First-principles data

At the r2SCAN+rVV10 level, the reaction Ti-O + NH3 → Ti-NH2 + H-O of one molecule with one Ti-O bond in amorphous TiO₂ network (at one 1.92 Å bond picked as typical, with the attacked Ti bonded to 6 O, and the leaving O to 3 Ti at angles of 97° and 155° to the bond, with the molecule beside it, before it reacts) (remark: a learned potential made the glass; other bonds change too) shows a Bader charge on Ti at the site of attack of 2.30 e, a leaving O Bader charge of -1.16 e, a net Bader charge on the reacting molecule's N of -1.30 e and a Bader charge on the transferred H atom of 0.46 e.